Calculated properties

LDA on rescaled PBEsol geometries predicts that the type A step edge (close-packed, square-microfaceted) on the nitrogen-terminated (111) face of TiN (Fm-3m, #225) (unreconstructed, one layer high, from the vicinal (223) surface with terraces 12.0 Å wide, second lowest-energy edge termination in PBEsol at midway chemical potentials, whose least coordinated atom is Ti with 3 neighbours, with 1.3 fewer N atoms per period than the crystal and its terraces would have) (remark: such dipoles came out smaller than the few measured ones) has a step-edge dipole p$_{step}$ per unit cell along the step (positive if the work function drops) of 2.121 D.
LDA on rescaled PBEsol geometries predicts that the [010]-oriented step edge on the (100) face of Al (Fm-3m, #225) (unreconstructed, one layer high, from the vicinal (501) surface with terraces 10.0 Å wide) (remark: rough, as it depends on the slab's thickness; such dipoles came out smaller than the few measured ones) has a step-edge dipole p$_{step}$ per unit cell along the step (positive if the work function drops) of 0.065 D.
RPBE on rescaled PBEsol geometries gives the A step (close-packed, with a square microfacet) on the (111) surface of Al3Sc (L12 structure, unreconstructed, one layer high, from the vicinal (223) surface with terraces 11.6 Å wide, second lowest-energy edge termination in PBEsol at midway chemical potentials, whose least coordinated atom is Al with 7 neighbours, with 0.33 fewer Sc atoms per period than the crystal and its terraces would have) (remark: such dipoles came out smaller than the few measured ones) a step-edge dipole p$_{step}$ per unit cell along the step (positive if the work function drops) of 0.281 D.
r2SCAN+rVV10 on rescaled PBEsol geometries gives the [1-10]-oriented step edge on the (110) face of AlRu (Pm-3m, #221) (unreconstructed, one layer high, from the vicinal (2 2 -1) surface with terraces 6.0 Å wide, lowest-energy edge termination in PBEsol at midway chemical potentials, whose least coordinated atom is Al with 7 neighbours, with 0.5 more Al atoms per period than the crystal and its terraces would have) (remark: such dipoles came out smaller than the few measured ones) a step-edge dipole p$_{step}$ per unit cell along the step (positive if the work function drops) of 0.087 D.
RPBE on rescaled PBEsol geometries gives the step running along [01-1] that results from misorientation towards (111) on the (211) surface of Mo (Im-3m, #229) (unreconstructed, one layer high, from the vicinal (322) surface with terraces 9.0 Å wide) (remark: rough, as it depends on the slab's thickness; such dipoles came out smaller than the few measured ones) a step-edge dipole p$_{step}$ per unit cell along the step (positive if the work function drops) of 0.117 D.
LDA on rescaled PBEsol geometries predicts that the step along [001] on the (110) surface of Cu (Fm-3m) (unreconstructed, one layer high, from the vicinal (210) surface with terraces 3.8 Å wide) (remark: such dipoles came out smaller than the few measured ones) has a step-edge dipole p$_{step}$ per unit cell along the step (positive if the work function drops) of 0.029 D.
LDA on rescaled PBEsol geometries gives the [3-31]-oriented step edge on the (110) face of WSi$_{2}$ (C11b structure, unreconstructed, one layer high, from the vicinal (2 1 -3) surface with terraces 3.4 Å wide) (remark: such dipoles came out smaller than the few measured ones) a step-edge dipole p$_{step}$ per unit cell along the step (positive if the work function drops) of 0.027 D.
r2SCAN+rVV10 on rescaled PBEsol geometries gives B-steps, running along a close-packed direction with triangular microfacets, on the (111) surface of NiSi$_{2}$ (fluorite structure, unreconstructed, terrace ending in a whole Si-Ni-Si layer, one layer high, from the vicinal (553) surface with terraces 14.3 Å wide, third lowest-energy edge termination in PBEsol at midway chemical potentials, whose least coordinated atom is Si with 4 neighbours, with 1 more Si atom per period than the crystal and its terraces would have) (remark: rough, as it depends on the slab's thickness; such dipoles came out smaller than the few measured ones) a step-edge dipole p$_{step}$ per unit cell along the step (positive if the work function drops) of -0.378 D.
DFT-PBEsol gives the [1-11]-oriented step edge on the (110) face of AlNi (Pm-3m, #221) (unreconstructed, one layer high, from the vicinal (5 4 -1) surface with terraces 10.5 Å wide) (remark: such dipoles came out smaller than the few measured ones) a step-edge dipole p$_{step}$ per unit cell along the step (positive if the work function drops) of 0.186 D.
DFT-PBEsol gives the step along [0001] on the (10-10) surface of Ru (P63/mmc) (unreconstructed, terrace ending in a close pair of planes, one layer high, from the vicinal (2-1-10) surface with terraces 4.0 Å wide, second lowest-energy edge termination in PBEsol, whose least coordinated atom is Ru with 5 neighbours) (remark: such dipoles came out smaller than the few measured ones) a step-edge dipole p$_{step}$ per unit cell along the step (positive if the work function drops) of 0.343 D.
r2SCAN+rVV10 on rescaled PBEsol geometries gives B-steps, running along a close-packed direction with triangular microfacets, on the (111) surface of CoSi$_{2}$ (fluorite structure, unreconstructed, terrace ending in a whole Si-Co-Si layer, one layer high, from the vicinal (221) surface with terraces 10.8 Å wide, second lowest-energy edge termination in PBEsol at midway chemical potentials, whose least coordinated atom is Si with 4 neighbours, with 1 more Si atom per period than the crystal and its terraces would have) (remark: rough, as it depends on the slab's thickness; such dipoles came out smaller than the few measured ones) a step-edge dipole p$_{step}$ per unit cell along the step (positive if the work function drops) of 0.005 D.
LDA on rescaled PBEsol geometries predicts that the [011]-oriented step edge on the (100) face of Ir (Fm-3m, #225) (unreconstructed, one layer high, from the vicinal (5 -1 1) surface with terraces 6.8 Å wide) (remark: such dipoles came out smaller than the few measured ones) has a step-edge dipole p$_{step}$ per unit cell along the step (positive if the work function drops) of 0.106 D.